Computed values

Within HISS, Sn2Ge2Si9C (Cm) is found to have a computed band-gap energy of 0.00 eV.
the HgGa4P4Se (11-20) surface (R3m) (3.9 Å thick film) was studied in HSE06, where its computed band-gap energy equals 2.45 eV.
The (110) surface of KBaHgSb (F-43m) (14.4 Å film) was studied in r2SCAN, where its computed band-gap energy equals 0.91 eV.
Within HISS, the (101) surface of Rh2AgZn3 (P4/mmm) (11.5 Å film) is found to have a computed band-gap energy of 0.00 eV.
GaGeS3 (P-31m) was studied in r2SCAN+D3(BJ), where its computed band-gap energy equals 1.46 eV.
Within HISS, the ordered W0.5Mo0.5Ge0.5Si1.5 (010) surface (Cmcm) (4.0 Å thick film) is found to have a computed band-gap energy of 0.00 eV.
Within PBEsol, a (11-20)-oriented surface of cesium hexafluoroplatinate(IV) (P-3m1) (9.3 Å thick film) is found to have a computed band-gap energy of 2.12 eV.
SrMg2Sn2 (P4/nmm) was studied in HISS+SOC, where its computed band-gap energy equals 0.00 eV.
Cu2Al2SeTe3 (Cm) was studied in sX-LDA, where its computed band-gap energy equals 0.97 eV.
Within r2SCAN+rVV10, the (100) surface of Zr2Ni2In (Cmmm) (7.8 Å film) is found to have a computed band-gap energy of 0.00 eV.
Within HSE06, ZrTi3Ta6Si8 (P1) is found to have a computed band-gap energy of 0.00 eV.
the ScPtGa (010) surface (Pnma) (8.7 Å thick film) was studied in r2SCAN+SOC, where its computed band-gap energy equals 0.00 eV.
A (110) film of MnPt2Al (about 12 Å thick) was studied in r2SCAN (remark: not the ground state), where its computed band-gap energy equals 0.00 eV.
Within HSE06, MoIr5Al4 (P4/mmm) is found to have a computed band-gap energy of 0.00 eV.
ScPoBr (Pmmn) was studied in HSEsol, where its computed band-gap energy equals 0.75 eV.
The (11-20) surface of Sc4PdZnGa2 (R-3m) (9.3 Å film) was studied in HSE06, where its computed band-gap energy equals 0.00 eV.
Within PBEsol, the YPd2Ge2 (100) surface (I4/mmm) (4.2 Å thick film) is found to have a computed band-gap energy of 0.00 eV.
Within HISS, BaCdOS (P6_3mc) is found to have a computed band-gap energy of 3.54 eV.
the RhNi4Cu4 (001) surface (I4/mmm) (3.5 Å thick film) was studied in r2SCAN, where its computed band-gap energy equals 0.00 eV.
HgSb2 (I4_1/amd) was studied in HSE12s, where its computed band-gap energy equals 0.00 eV.
Within GW (G0W0@r2SCAN), the KHgTlTe (110) surface (F-43m) (5.7 Å thick film) (remark: doubtful: the cells may differ in a second way, such as a distortion that only some of them made, so their differences needn't come from the stated change) is found to have a computed band-gap energy of 2.66 eV.
RbICl (Cmcm) was studied in HSE06, where its computed band-gap energy equals 3.32 eV.
Within PBEsol, ordered Sn0.25Si0.75O2 (P3) is found to have a computed band-gap energy of 3.44 eV.
The (001) surface of Mg2CuAs2O8 (P-1) (6.2 Å film) was studied in HSE06, where its computed band-gap energy equals 4.04 eV.
Within PBEsol, the KNaPdSe2 (110) surface (Cmc2_1) (10.7 Å thick film) (remark: doubtful: the gap is so narrow that the bands may be crossed or inverted) is found to have a computed band-gap energy of 0.07 eV.
Within optB88-vdW, the ScNb2B4 (010) surface (Immm) (8.4 Å thick film) is found to have a computed band-gap energy of 0.00 eV.
the BiSO (100) surface (I4/mmm) (7.8 Å thick film) was studied in SOGGA, where its computed band-gap energy equals 0.90 eV.
Within vdW-DF2, Fe6Ga (C2/m) is found to have a computed band-gap energy of 0.00 eV.
Sc2AsPO6 (R3m) was studied in DD-r2SCANH, where its computed band-gap energy equals 6.03 eV.
Within r2SCAN+SOC, the BaMgAu (101) surface (P4/nmm) (4.0 Å thick film) is found to have a computed band-gap energy of 0.00 eV.
Within PBEsol, the V3W3Mo2 (010) surface (Immm) (8.7 Å thick film) is found to have a computed band-gap energy of 0.00 eV.
The (101) surface of RbCaCl3 (P4/mbm) (8.7 Å film) was studied in HSE06, where its computed band-gap energy equals 6.08 eV.